Simulation summary

HSE06-D3(BJ)//r2SCAN+rVV10 with a ωB97M-V cluster correction run on α-cristobalite SiO2(101) with 4.9 single silanols per nm², reaction Si-O-H* + Ti(OMe)4 → Si-O-Ti(OMe)3* + MeOH (next cycle's ligand exchange; following O-H* + SiCl4 → O-SiCl3* + HCl and then O-SiCl3* + H2O → O-SiCl2(OH)* + HCl and then O-SiCl2(OH)* + H2O → O-SiCl(OH)2* + HCl and then O-SiCl(OH)2* + H2O → O-Si(OH)3* + HCl; the grafted Si is bonded to one O of the surface), 1.63 nm² cell (remark: r2SCAN+rVV10 missed its lab check on barriers) finished: activation barrier (from the adsorbed state) = 0.28 eV, transition-state energy (relative to the separated reactants) = -0.92 eV, reverse barrier (from the adsorbed products) = 0.53 eV, overall barrier (largest rise from any state to a later one, desorption included) = 0.75 eV